First-principles data

| Crystal | Space group | Functional | Reflectance (450 nm) [%] | Reflectance (550 nm) [%] | Reflectance (633 nm) [%] | Reflectance (650 nm) [%] |
|---|---|---|---|---|---|---|
| Zr<sub>3</sub>Ag | Imm2, No. 44 | DFT (r2SCAN) | 57 | 58 | 61 | 61 |
| La<sub>4</sub>Ni<sub>3</sub>Ir | Pmm2, No. 25 | DFT (r2SCAN) | 55 | 58 | 57 | 57 |
| Cu<sub>2</sub>GaS<sub>3</sub> | Imm2, No. 44 | DFT (r2SCAN) | 17 | 13 | 7 | 7 |
| Ag<sub>4</sub>GaTe<sub>5</sub> | I4/m, No. 87 | r²SCAN+rVV10 | 39 | 36 | 40 | 44 |
| Co<sub>3</sub>Ni<sub>2</sub> | P4/mmm, No. 123 | DFT (r2SCAN) | 63 | 62 | 65 | 65 |
| ZrTiAl2 | P4/mmm | DFT (r2SCAN) | 48 | 47 | 51 | 51 |
| double perovskite Sr<sub>2</sub>MgOsO<sub>6</sub> | - | DFT (r2SCAN) | 26 | 19 | 15 | 15 |
| Pd4Cu | I4/mmm | DFT (r2SCAN) | 64 | 67 | 71 | 71 |